Calculated properties

Q: What does optB88-vdW//r2SCAN+rVV10 give for the reaction O-[C3H9Si]* + Ru(EtCp)2 → O-Ru(EtCp)* + [C3H9Si]EtCp (Ru(EtCp)2 = bis(ethylcyclopentadienyl)ruthenium) at a full inhibitor layer of (dimethylamino)trimethylsilane (bound by SiMe3(NMe2) + H* → SiC3H9* + C2H7N; 0.7 per nm²) on methyl-functionalized amorphous SiO2 (model of SiOCH) with 2.8 Si-CH3/nm² and 1.4 OH/nm² (in-plane cell area 1.45 nm²) (remark: not checked against measurements; one patch of a glass that a learned potential made; the slab may have a lower form)?
A: The reaction energy before product desorption, relative to the separated reactants is 2.01 eV and the reaction energy from the separated reactants to the separated products is 3.31 eV.

Q: What does RPBE//rev-vdW-DF2 give for the surface reaction *HCl → *Cl + *H on the Mo(110) surface already carrying 8.0 chlorine atoms per nm² (slab cell with a surface area of 1.12 nm²) (remark: not checked against measurements; the layer rearranges into a higher form than its reference, and a lower one may exist)?
A: The reaction energy for separately adsorbed reactants and products is -0.70 eV.

Q: What does r2SCAN+rVV10//rev-vdW-DF2 give for the reaction Mo(C6H6)2* → Mo(cyclo[CCHCHCHCHCH])(C6H6)* + H* on Si-terminated Mo3Si(110) (remark: this method puts whole depositions too far uphill)?
A: The reaction energy for separately adsorbed reactants and products is -1.40 eV.

Task: estimate the RPBE//rev-vdW-DF2 result for SiHI2* dissociation to SiHI* + I* on the NiSi(111) surface exposing both Ni and Si (remark: not checked against measurements).
Answer: reaction energy for separately adsorbed reactants and products -0.78 eV

Task: estimate the RPBE//rev-vdW-DF2 result for the reaction MoNF4* → MoF4* + N* on Mo/N-terminated β-Mo2N(001) (remark: this method puts whole depositions too far uphill).
Answer: reaction energy for separately adsorbed reactants and products -0.04 eV

Task: estimate the rev-vdW-DF2//r2SCAN+rVV10 result for the reaction N-H* + AlH3(NMe3) → N-AlH2(NMe3)* + H2 (AlH3(NMe3) = trihydrido(trimethylamine)aluminium) on amorphous Si3N4 with 4.3×10¹⁴ cm⁻² NH2 and 4.3×10¹⁴ cm⁻² NH (in-plane cell area 1.16 nm²) (remark: not checked against measurements; its edge-sharing tetrahedra may be unusually reactive; one patch of a glass that a learned potential made; the slab has a lower form).
Answer: reaction energy before product desorption, relative to the separated reactants -1.08 eV, reaction energy from the separated reactants to the separated products -0.96 eV, overall reaction energy, separated reactants to separated products (annealed surface) -1.19 eV and energy of desorption of the volatile product 0.12 eV

Task: estimate the optB88-vdW//r2SCAN+rVV10 result for the reaction WCl5 → WCl3* + Cl* + Cl* (in which further bonds part too) on bare Ru(0001) (1.01 nm² cell) (remark: not checked against measurements; other bonds change too).
Answer: reaction energy before product desorption, relative to the separated reactants -5.24 eV

Task: estimate the optB88-vdW//rev-vdW-DF2 result for the reaction RuH2(PF3)2* → RuH(PF3)2* + H* on Ru/Si-terminated CsCl-type RuSi(110) (remark: this method puts whole depositions too far uphill).
Answer: reaction energy for separately adsorbed reactants and products 0.10 eV

Task: estimate the RPBE//rev-vdW-DF2 result for the surface reaction H2* + Cl* → HCl* + H* on the Al/Rh-terminated RhAl(110) surface (remark: not checked against measurements).
Answer: reaction energy for separately adsorbed reactants and products 0.75 eV

Task: estimate the r2SCAN+rVV10//rev-vdW-DF2 result for the reaction Rh(cyclo[CCHCHCHCH])* → Rh* + cyclo[CCHCHCHCH]* on Si-terminated MnP-type RhSi(011) (axes b < a < c) (remark: this method puts whole depositions too far uphill).
Answer: reaction energy for separately adsorbed reactants and products 1.27 eV

Q: What does r2SCAN+rVV10//rev-vdW-DF2 give for the reaction C2H4* → CH2CH* + H* on Mo/Si-terminated tetragonal MoSi2(110) (remark: not checked against measurements)?
A: The reaction energy for separately adsorbed reactants and products is 0.38 eV.

Q: What does r2SCAN on r2SCAN+rVV10 geometries give for the reaction In-O + H2O → In-OH + H-O of one molecule with one In-O bond in In2O3 glass (one typical reaction site, bond length 2.15 Å, first shell of the attacked In: 5 O, of the leaving O: 4 In at 96°, 102° and 110° to the bond) (remark: the same calculation in r2SCAN+rVV10 missed its lab check on reaction energies; a learned potential made the glass; other bonds change too; the search is unsure in glasses with a metal; the molecule falls apart with no barrier; the attacked bond doesn't fully break; counted from a lower form of the glass)?
A: The overall reaction energy from the free gas molecule and guest-free glass to the product (negative if downhill) is 0.78 eV.

Q: What does rev-vdW-DF2//r2SCAN+rVV10 give for the reaction [C6H6N]* + HfCl4 → Cl* + [C6H6N]HfCl3 at a full inhibitor layer of aniline (bound by aniline + OH* → C6H6N* + H2O; 4.2 per nm²), less one molecule per cell, on amorphous HfO2 surface with an OH density of 6.7 nm⁻² (in-plane cell area 1.19 nm²) (remark: not checked against measurements; one patch of a glass that a learned potential made)?
A: The reaction energy from the separated reactants to the separated products is 0.20 eV.

Task: estimate the HSE06-D3(BJ)//r2SCAN+rVV10 result for the reaction [C2H5O]* + MoCl5 → Cl* + [C2H5O]MoCl4 at a full inhibitor layer of ethanol (bound by EtOH + OH* → C2H5O* + H2O; 5.4 per nm²) on amorphous Al2O3 surface with an OH density of 7.2 nm⁻² (in-plane cell area 1.11 nm²) (remark: not checked against measurements; one patch of a glass that a learned potential made; the slab has a lower form).
Answer: reaction energy from the separated reactants to the separated products -0.52 eV

Q: What does rev-vdW-DF2 give for CH2CH(CH2)O(ads) → CH2CHCH2(ads) + O(ads) on the Rh(211) surface (remark: not checked against measurements)?
A: The reaction energy for separately adsorbed reactants and products is -1.40 eV.

Q: What does PBE0-D3(BJ) on r2SCAN+rVV10 geometries give for the reaction Si-N + H2O → Si-OH + H-N of one molecule with one Si-N bond in silicon-rich hydrogenated amorphous silicon nitride (SiN:H) with 13% H (modelled as Si52N56H16) (at one 1.75 Å bond picked for a low transition state, with the attacked Si bonded to 3 N and 1 Si, and the leaving N to 1 H and 2 Si at angles of 109° and 123° to the bond) (remark: the same calculation in r2SCAN+rVV10 missed its lab check on reaction energies; the glass is a bond-switching model; the attacked bond doesn't fully break)?
A: The overall reaction energy from the free gas molecule and guest-free glass to the product (negative if downhill) is -1.08 eV.

Task: estimate the r2SCAN+rVV10//rev-vdW-DF2 result for Al(CH3)2BrCl* dissociation to Al(CH3)BrCl* + CH3* on Al3Ta(110)-Al (remark: this method puts whole depositions too far uphill).
Answer: reaction energy for separately adsorbed reactants and products -0.48 eV

Q: What does rev-vdW-DF2 give for the reaction CH3C(CH)NH2* → CH3C(CH)NH* + H* on Si-terminated CoSi2(111) (remark: not checked against measurements)?
A: The reaction energy for separately adsorbed reactants and products is -0.61 eV.

Task: estimate the optB88-vdW//rev-vdW-DF2 result for the reaction SiF2I2* → SiFI2* + F* on Si-terminated PtSi(011) (axes b < a < c) (remark: not checked against measurements).
Answer: reaction energy for separately adsorbed reactants and products -1.27 eV

Q: What does rev-vdW-DF2 give for AlCl4(ads) → AlCl3(ads) + Cl(ads) on Al-terminated γ-TiAl(110) (remark: this method puts whole depositions too far uphill)?
A: The reaction energy for separately adsorbed reactants and products is -0.26 eV.

Q: What does rev-vdW-DF2 on r2SCAN+rVV10 geometries give for the reaction Ti-O + NH3 → Ti-NH2 + H-O of one molecule with one Ti-O bond in TiO2 glass (averaged over 3 representative bonds) (remark: the same calculation in r2SCAN+rVV10 missed its lab check on reaction energies; a learned potential made the glass; the search is unsure in glasses with a metal; at some sites the attacked bond doesn't fully break)?
A: The overall reaction energy from the free gas molecule and guest-free glass to the product (negative if downhill) is 1.47 eV.

Task: estimate the RPBE//r2SCAN+rVV10 result for the etch step (*C)2SiF2 + HF(g) → (*C)SiF3 + *CH (HF breaking the Si-C back bond; once the site has reacted with 1 HF) on (0001)-oriented 4H-SiC in which every outermost silicon atom carries one hydrogen atom (A_cell = 0.98 nm²) (remark: not checked against measurements; on the hexagonally stacked one of this polytype's two terraces; other bonds change too).
Answer: ΔE (separated reactants → product) -0.49 eV

Q: What does r2SCAN+rVV10 give for the reaction SiH3* → SiH2* + H* (decomposition of an adsorbed fragment; the group's H moves to a surface Ge atom that is three or more bonds from its site, and its Si atom bonds to a surface Ge atom that is two bonds from its site) at the two atoms of one dimer (Ge-SiH3 and Ge-H) on (001)-(2×1) surface of Si with a Ge surface layer one atom thick, clean away from the reaction site (in-plane supercell area 2.36 nm²) (remark: not checked against measurements; a state with two lone dangling bonds may have a lower, spin-polarized form)?
A: The energy of reaction is 0.08 eV.

Q: What does rev-vdW-DF2 on r2SCAN+rVV10 geometries give for the reaction Si-O + NH3 → Si-NH2 + H-O of one molecule with one Si-O bond in MgSiO3 glass (for one 1.65 Å Si–O bond chosen for a low-energy transition state, attacked Si bonded to 4 O, leaving O bonded to 1 Si and 2 Mg at 93° and 113° to that bond) (remark: the same calculation in r2SCAN+rVV10 missed its lab check on reaction energies; a learned potential made the glass; other bonds change too; the search is unsure in glasses with a metal)?
A: The overall reaction energy from the free gas molecule and guest-free glass to the product (negative if downhill) is 0.60 eV.

Task: estimate the optB88-vdW//rev-vdW-DF2 result for the reaction of Ti(N(CH3)2)2Cl2* with AlCl2* to form Ti(N(CH3)2)2Cl* and AlCl3* on Al-terminated Al3Ti(110) (remark: this method puts whole depositions too far uphill).
Answer: reaction energy for separately adsorbed reactants and products -0.07 eV

Q: What does rev-vdW-DF2//r2SCAN+rVV10 give for the reaction Cl* + H* → HCl(g) (recombinative desorption) at the two atoms of one dimer (Si-Cl and Si-H) on otherwise clean 2×1-reconstructed Si(001) under an in-plane strain of −3.0% (in-plane supercell area 2.22 nm²) (remark: not checked against measurements)?
A: The E_rxn to fully separated products is 2.59 eV.

Q: What does RPBE//rev-vdW-DF2 give for the Al(CH3)2* + ScI3* → Al(CH3)2I* + ScI2* step on the (111) surface of Al3Sc with mixed Al/Sc termination (remark: this method puts whole depositions too far uphill)?
A: The reaction energy for separately adsorbed reactants and products is 0.87 eV.

Task: estimate the rev-vdW-DF2 result for the CH3NC + O → CH2NC + OH reaction with all species adsorbed on Co(0001) (remark: not checked against measurements).
Answer: reaction energy for separately adsorbed reactants and products 0.62 eV

Task: estimate the optB88-vdW//r2SCAN+rVV10 result for the reaction Hf(NMe2)4 → Hf(NMe2)3* + NMe2* (Hf(NMe2)4 = tetrakis(dimethylamido)hafnium) at a full inhibitor layer of acetylacetone (enol) (bound by Hacac + OH* → C5H7O2* + H2O; 2.8 per nm²) on Cu2O(100) surface bearing 5.6 bridging OH groups per nm², representing the native oxide of copper (in-plane cell area 1.43 nm²) (remark: not checked against measurements; in the adsorbed product the ligand only bridges to the surface).
Answer: reaction energy before product desorption, relative to the separated reactants 1.78 eV

Task: estimate the r2SCAN+rVV10//rev-vdW-DF2 result for the reaction cyclo[CCCH2CH2CH(O)CH]* → CCH2CH2CH(O)CHC* on W(110) (remark: not checked against measurements).
Answer: reaction energy for separately adsorbed reactants and products -0.47 eV

Task: estimate the rev-vdW-DF2 result for the reaction Ir(EtCp)(CO)2* + O* → Ir(cyclo[C(CHCH3)CHCHCHCH])(CO)2* + OH* on Ir(111) (remark: this method puts whole depositions too far uphill).
Answer: reaction energy for separately adsorbed reactants and products -0.40 eV

Task: estimate the rev-vdW-DF2//r2SCAN+rVV10 result for the reaction [C6H18NSi2]* + MoO2Cl2 → Cl* + [C6H18NSi2]MoO2Cl* at a full inhibitor layer of hexamethyldisilazane (bound by SiMe3(NHSiMe3) → Si2C6H18N* + ½ H2; 1.7 per nm²) on clean TiN(100) surface (in-plane cell area 1.78 nm²) (remark: not checked against measurements; its electronic state is in doubt).
Answer: reaction energy from the separated reactants to the separated products -0.35 eV